Computed values

crystal, symmetry, theory, result
BiPbO2F, "P4/nmm, No. 129", an optimally tuned hybrid (PBE-based), tuned amount of Fock exchange in the short range 16.5 %; second central moment of the Wannier function used in the tuning procedure 1.56 Å²
Ta2HfNiO8, "Cm, No. 8", PBE, site magnetic moment (max.) 1.54 μB; volume magnetization μ_0M 0.00 T; min(E_non-FM) − E_FM -1 meV per magnetic atom
MnAc2SiO6, "Fm-3m, No. 225", r²SCAN, site magnetic moment (max.) 4.12 μB; volume magnetization μ_0M 0.00 T; min(E_non-FM) − E_FM -14 meV per magnetic atom
CrLiN2, "I-42d, No. 122", r²SCAN, volume magnetization μ_0M 0.27 T; unsigned degree of spin polarisation at E_F 100 %; min(E_non-FM) − E_FM 74 meV per magnetic atom
double perovskite WCdBa2O6, "Fm-3m, No. 225", PBE0, formation energy -2.44 eV atom⁻¹
Ni6BaC2, "Fd-3m, No. 227", r²SCAN+rVV10, formation energy 0.01 eV atom⁻¹
Y3LaCaSi3O13, "P63, No. 173", r²SCAN, formation energy -3.57 eV atom⁻¹
Li5BiS4, Aem2, r²SCAN+rVV10, crystallographic density D_x 3.37 g/cm³; signed distance to the hull of all other phases (positive above) 31 meV atom⁻¹; E_coh per atom 3.52 eV atom⁻¹
Sn2Ni2K, "I4/mmm, No. 139", r²SCAN, V/N 22.9 Å³/atom
pyrite-type MnSe2, "Pa-3, No. 205", HSE06, theoretical min. direct gap 1.88 eV
FeBrCl2, "C2/m, No. 12", r²SCAN+U+rVV10, site magnetic moment (max.) 4.02 μB; volume magnetization μ_0M 0.00 T; min(E_non-FM) − E_FM -7 meV per magnetic atom
CoMn2H5Se, "I4mm, No. 107", r²SCAN+rVV10, formation energy -0.23 eV atom⁻¹